Calculated properties

Crystal; Symmetry; Method; Result
Co1 O4 Rb3; Imm2, no. 44; r2SCAN+U; "hole mass (along a) 3.0 m_e; hole mass (along b) 6.8 m_e; hole mass (along c) 12 m_e"
Cs1 F6 Pb1 Rb1; P312, no. 149; HSE06 hybrid DFT; calculated band gap 5.8 eV
Cr1 Pt14 W1; P4/mmm, no. 123; r2SCAN meta-GGA; "electrons per atom (filled shells, W 5d) 4.7; band centre from the Fermi level (filled shells, W 5d) -4.00 eV; electrons per atom (filled shells, Cr 3d) 4.9; band centre from the Fermi level (filled shells, Cr 3d) -2.12 eV; electrons per atom (filled shells, Pt 5d) 8.9; band centre from the Fermi level (filled shells, Pt 5d) -3.57 eV"
LiZr2(PO4)3; R-3c; r2SCAN meta-GGA; formation energy -2.9 eV/atom